{"compound": "F7O4Tb5", "space_group": "No. 39", "system": "(1 0 0) face", "method": "r2SCAN", "surface energy [J/m2]": 0.9}